ordered NiZr₀.₂₅Ti₀.₇₅ in I4/mmm by EAM (force field) (remark: doubtful: the cell and its end members may not have kept one structure) → energy of mixing ΔE_mix (reference states: NiTi and NiZr, both in space group I4/mmm) -32.75 meV/atom